Calculated properties

Within r2SCAN, Mn at the [1-210](10-11) STGB in hcp Ru (tilt axis [1-210], boundary plane (10-11)) (Ru substitutional site, 1.9 Å off the boundary plane, 1 solute/0.66 nm²) (remark: this method missed its lab check) is found to have an impurity segregation energy with respect to the substitutional position in bulk Ru (negative = attractive) of -0.08 eV.